{"compound": "hcp strontium", "method": "PBE", "remark": "doubtful", "mean Fermi velocity [10⁵ m/s]": 2.649}
{"compound": "diamond cubic tin", "method": "vdW-DF2", "mean Fermi velocity [10⁵ m/s]": 6.354, "shear modulus (Hill average) [GPa]": 13.22, "Young's modulus (Hill average) [GPa]": 33.45, "elastic constant C44 [GPa]": 15.97, "transverse speed of sound in a polycrystal [km/s]": 1.671, "elastic Debye temperature [K]": 159.6, "observed": "C44 = 36.2 GPa (semiconducting form), Debye temperature = 210 K (gray, calorimetric, low-temperature limit); Sn (I41/amd): shear modulus = 20 GPa, transverse speed of sound = 1670 m/s (298 K, rolled); Sn (tetragonal, I41/amd): Young's modulus = 54.3 GPa (polycrystal)"}
{"compound": "AgCuSn₂", "space_group": "P4mm", "method": "LDA", "remark": "doubtful", "mean Fermi velocity [10⁵ m/s]": 8.686}
{"compound": "full-Heusler MnCo₂Sb", "method": "PBE+D2", "mean Fermi velocity [10⁵ m/s]": 5.389, "largest spin moment on one atom [μB]": 3.423}
{"compound": "RuAgCu", "space_group": "P3m1", "method": "PW91", "remark": "doubtful", "mean Fermi velocity [10⁵ m/s]": 3.764}
{"compound": "auricupride (AuCu₃)", "system": "-1.6% equibiaxial strain in (001)", "method": "BLYP", "remark": "doubtful", "mean Fermi velocity [10⁵ m/s]": 8.832}
{"compound": "MoAg", "space_group": "P2₁/m", "method": "PBE", "remark": "doubtful", "mean Fermi velocity [10⁵ m/s]": 4.723}
{"compound": "TaN", "space_group": "P63/mmc", "method": "LDA", "remark": "doubtful", "mean Fermi velocity [10⁵ m/s]": 4.981}
{"compound": "IrAg₃", "space_group": "Pmm2", "system": "lattice parameters set to CoAg₃ values", "method": "PBE", "remark": "doubtful", "mean Fermi velocity [10⁵ m/s]": 3.522}
{"compound": "TaVN₂", "space_group": "P4/mmm", "method": "WC", "mean Fermi velocity [10⁵ m/s]": 5.032}
{"compound": "Cu₂InSb", "space_group": "P4/mmm", "method": "PBE", "mean Fermi velocity [10⁵ m/s]": 9.498}
{"compound": "ordered Rb₀.₅Li₀.₅Au", "space_group": "P4/mmm", "system": "P = 2 GPa", "method": "BLYP", "remark": "doubtful", "mean Fermi velocity [10⁵ m/s]": 6.261}
{"compound": "ordered Ga₀.₅Al₀.₅", "space_group": "R-3m", "system": "-2% equibiaxial strain in (0001)", "method": "PBEsol", "remark": "doubtful", "mean Fermi velocity [10⁵ m/s]": 14.25}
{"compound": "TaNbAsP", "space_group": "P3m1", "method": "RPBE", "remark": "doubtful", "mean Fermi velocity [10⁵ m/s]": 2.928}
{"compound": "face-centered cubic silver", "method": "WC", "mean Fermi velocity [10⁵ m/s]": 13.82}
{"compound": "NiSe (nickel selenide)", "space_group": "P4₂/mmc", "system": "under uniaxial strain of +3% in the [001] direction", "method": "r²SCAN", "mean Fermi velocity [10⁵ m/s]": 1.642, "energy relative to the unstrained cell [meV/atom]": 5.797, "uniaxial stress, positive in tension [GPa]": 3.763}
{"compound": "beta′-CuZn", "method": "PBEsol", "remark": "doubtful", "mean Fermi velocity [10⁵ m/s]": 12.82}
{"compound": "AuCu3-type ScGa₃", "method": "PBEsol", "remark": "doubtful", "mean Fermi velocity [10⁵ m/s]": 6.189}
{"compound": "BePbSTe", "space_group": "R3m", "method": "rev-vdW-DF2", "mean Fermi velocity [10⁵ m/s]": 11.46}
{"compound": "NiIn₃", "space_group": "P4/mmm", "method": "PBEsol", "mean Fermi velocity [10⁵ m/s]": 7.243}
{"compound": "simple cubic bismuth", "method": "WC", "remark": "doubtful", "mean Fermi velocity [10⁵ m/s]": 17.26}
{"compound": "B2 HfCo", "space_group": "Pm-3m", "system": "at 12 GPa", "method": "LDA", "remark": "not the ground state", "mean Fermi velocity [10⁵ m/s]": 4.292}
{"compound": "GdPtSn₂", "space_group": "P4/mmm", "method": "PBEsol", "remark": "doubtful", "mean Fermi velocity [10⁵ m/s]": 5.654}
{"compound": "Hf2NiCu", "space_group": "Amm2", "system": "+1.6% biaxial strain in the (010) plane", "method": "revTPSS", "mean Fermi velocity [10⁵ m/s]": 2.136}
{"compound": "Ga₃Li", "space_group": "Pm-3m", "method": "LDA", "remark": "doubtful", "mean Fermi velocity [10⁵ m/s]": 12.69}
{"compound": "AgCu₂In", "space_group": "P4/mmm", "method": "LDA", "remark": "doubtful", "mean Fermi velocity [10⁵ m/s]": 11.83}
{"compound": "SnP", "space_group": "P63/mmc", "system": "started as NiAs type", "method": "PBE", "mean Fermi velocity [10⁵ m/s]": 10.08}
{"compound": "L12 PdAu3", "space_group": "Pm-3m", "method": "PBE", "mean Fermi velocity [10⁵ m/s]": 8.205}
{"compound": "AuInSe₂", "space_group": "P3m1", "method": "PW91", "remark": "doubtful", "mean Fermi velocity [10⁵ m/s]": 3.734}
{"compound": "InGaNSb", "space_group": "R3m", "method": "PBEsol", "remark": "doubtful", "mean Fermi velocity [10⁵ m/s]": 4.472}
{"compound": "Au (gold)", "space_group": "Im-3m", "method": "SCAN", "mean Fermi velocity [10⁵ m/s]": 14.53}
{"compound": "AsSb", "space_group": "P4/mmm", "method": "r2SCAN+rVV10", "remark": "doubtful", "mean Fermi velocity [10⁵ m/s]": 14.60}